First-principles data

Crystal  Case  Theory  Remark  Te 5p share of the orbital emptied by vertical ionization [%]  Root-mean-square radius of the orbital emptied by vertical ionization [Å]
gaseous Te(iPr)  name: isopropyltellurium  ωB97M-V//ωB97X-D3(BJ)  a structure keeps a stray imaginary mode  97  1.6